## a-Al2O3 slab with 7.2 surface OH per nm², dichlorodimethylsilane adsorbed, 1.11 nm² periodic slab model
optB88-vdW//r²SCAN+rVV10 results
remark: not checked against measurements; one patch of a glass that a learned potential made; the slab has a lower form
molecular ΔE_ads (negative for binding): -0.99 eV

## clean Ru(0001) surface, bis(ethylcyclopentadienyl)ruthenium adsorbed on a full inhibitor layer of 2,2,6,6-tetramethyl-3,5-heptanedione (enol) (bound by Hthd → C11H19O2* + ½ H2; 1.9 per nm²), less one molecule per cell,, 1.57 nm² periodic slab model
r²SCAN+rVV10 results
remark: not checked against measurements; the inhibitors move aside, over an unknown barrier
molecular ΔE_ads (negative for binding): -1.25 eV

## clean W(110) surface, MoCl5 adsorbed on a full inhibitor layer of ethanol (bound by EtOH → C2H5O* + ½ H2; 6.7 per nm²), less one molecule per cell,, 1.48 nm² periodic slab model
r²SCAN+rVV10 results
remark: not checked against measurements; it binds more strongly between the inhibitors; the adsorbed precursor is ionized, so this holds only at about one per cell; the reference layer relaxed to a lower form
molecular ΔE_ads (negative for binding): -2.43 eV

## clean Mo(110) surface, bis(tert-butylimido)bis(dimethylamido)molybdenum adsorbed on a full inhibitor layer of (dimethylamino)trimethylsilane (bound by SiMe3(NMe2) → SiC5H14N* + ½ H2; 2.0 per nm²), 1.54 nm² periodic slab model
optB88-vdW//r²SCAN+rVV10 results
remark: not checked against measurements; includes a rearrangement of the surface; the inhibitors move aside, over an unknown barrier
molecular ΔE_ads (negative for binding): -1.24 eV

## a-SiO2 slab with 4.1 surface OH per nm², HfCl4 adsorbed on a full inhibitor layer of 1,2,4-triazole (bound by triazole + OH* → C2H2N3* + H2O; 3.4 per nm²), less one molecule per cell,, 1.45 nm² periodic slab model
rev-vdW-DF2//r²SCAN+rVV10 results
remark: not checked against measurements; one patch of a glass that a learned potential made; the slab has a lower form
molecular ΔE_ads (negative for binding): -1.46 eV

## bare TiN(100), tetrakis(dimethylamido)zirconium adsorbed on a full inhibitor layer of bis(dimethylamino)dimethylsilane (bound by SiMe2(NMe2)2 → SiC4H12N* + C2H6N*; 1.1 per nm²), less one molecule per cell,, 1.78 nm² cell
optB88-vdW//r²SCAN+rVV10 results
remark: not checked against measurements; its electronic state is in doubt
molecular ΔE_ads (negative for binding): -3.05 eV

## bare Cu(111), tetrakis(tert-butoxo)hafnium adsorbed on a full inhibitor layer of pyridine (bound by pyridine → C5H4N* + ½ H2; 4.7 per nm²), 1.48 nm² cell
r²SCAN+rVV10 results
remark: not checked against measurements
molecular ΔE_ads (negative for binding): -0.88 eV

## amorphous Si3N4 with 4.3 NH2 and 4.3 NH per nm², bis(ethylcyclopentadienyl)ruthenium adsorbed on a full inhibitor layer of pivalic acid (bound by tBuCOOH + NH2* → C5H9O2* + NH3; 3.4 per nm²), 1.16 nm² cell
optB88-vdW//r²SCAN+rVV10 results
remark: not checked against measurements; one patch of a glass that a learned potential made; the slab has a lower form
molecular ΔE_ads (negative for binding): -0.85 eV

## a-HfO2 slab with 6.7 surface OH per nm², tetrakis(ethylmethylamido)hafnium adsorbed on a full inhibitor layer of acetic acid (bound by AcOH + OH* → C2H3O2* + H2O; 6.7 per nm²), 1.19 nm² periodic slab model
ωB97M-V//r²SCAN+rVV10 results
remark: not checked against measurements; one patch of a glass that a learned potential made
molecular ΔE_ads (negative for binding): -1.13 eV

## clean Pt(111) surface, acetylacetone (enol) adsorbed, 1.07 nm² periodic slab model
RPBE//r²SCAN+rVV10 results
remark: not checked against measurements; its electronic state is in doubt
molecular ΔE_ads (negative for binding): 0.56 eV

## bare C54-TiSi2(001) slab, tricarbonyl(trimethylenemethane)ruthenium adsorbed on a full inhibitor layer of (dimethylamino)trimethylsilane (bound by SiMe3(NMe2) → SiC3H9* + C2H6N*; 1.3 per nm²), less one molecule per cell,, 1.57 nm² periodic slab model
rev-vdW-DF2//r²SCAN+rVV10 results
remark: not checked against measurements; the adsorbed molecule has taken so much charge that it has all but reacted; the slab has a lower form
molecular ΔE_ads (negative for binding): -2.93 eV

## Si(100)-(2×1):H with one H per dimer atom, Ge2H6 adsorbed, 1.18 nm² periodic slab model
r²SCAN+rVV10 results
remark: not checked against measurements
molecular ΔE_ads (negative for binding): -0.35 eV

## clean Co(0001) surface, HfCl4 adsorbed, 0.84 nm² periodic slab model
RPBE//r²SCAN+rVV10 results
remark: not checked against measurements
molecular ΔE_ads (negative for binding): 0.11 eV